{"formula": "Ni₃Pt", "sg": "R3̄m", "xc": "r2SCAN+rVV10", "DOS near EF (about ±0.2 eV) [states/eV per atom]": 0.873, "Fermi velocity averaged over the Fermi surface [10⁵ m/s]": 3.853, "spin polarization near EF [%]": -64.20, "maximum local spin moment [μB]": 0.906}
{"formula": "Au₂CoLa₅(100) slab", "sg": "Pbam", "case": "9.0 Å thick film", "xc": "PBEsol", "E_surf [J m-2]": 0.74}
{"formula": "MgCe6Sn", "sg": "P4/mmm", "xc": "PBEsol", "magnetic moment [μB/atom]": 0.51}
{"formula": "ordered HfS₀.₂Se₁.₈", "sg": "P3m1", "case": "neutral V(Se) defect (site 3 of 9), 45-atom supercell", "xc": "r2SCAN+D3(BJ)", "average displacement of first-nearest-neighbor atoms away from the defect site [Å]": 0.324, "maximum atomic displacement in the host lattice [Å]": 0.347}
{"formula": "Bi₂Te₃", "case": "Br(Te) defect (site 2 of 3) in a sheet, 1 out of 18", "xc": "HSE06", "remark": "doubtful", "work function φ [eV]": 4.01}
{"formula": "t-NbLaO₄", "case": "Ce(La) defect, doped with 25% cerium", "xc": "LDA", "total spin moment per cell [μB]": 1, "maximum local spin moment [μB]": 0.855}
{"formula": "Sn₂Ir", "sg": "Fm3̄m", "case": "vanadium on the Sn site, 1 out of 16", "xc": "LDA", "DOS near EF (about ±0.4 eV) [states/eV per atom]": 0.446}
{"formula": "MoTi₂Mg(110) slab", "sg": "P4/mmm", "case": "6.8 Å thick film", "xc": "r2SCAN", "E_surf [J m-2]": 1.92}
{"formula": "NbB₂", "sg": "P3̄m1", "case": "W(Nb) defect, 1 out of 18", "xc": "LDA", "remark": "doubtful: it includes the strain energy of another functional's geometry", "energy of substitution [eV]": 1.82}
{"formula": "Ni₂BaAs₂O₈", "sg": "R3̄", "case": "Ir(As) defect, 1 out of 8", "xc": "r2SCAN", "total spin moment per cell [μB]": 16, "maximum local spin moment [μB]": 1.691}
{"formula": "MgCs₂Br₃Cl", "sg": "Immm", "xc": "r2SCAN", "bulk elastic modulus [GPa]": 18}
{"formula": "AlIn₄P₄As", "sg": "I4̄m2", "xc": "PBEsol", "effective mass of electrons [m₀]": 0.07}